Simulation summary

compound; space group; case; functional; result
MnCoAs4; P2/m; +2% biaxial strain in the (001) plane; LDA; net magnetic moment 0.13 μB/atom
AlGa2PAs2; P3m1; ε_biax = +1% in the (0001) plane; HSE06@PBE; calculated smallest direct gap 1.388 eV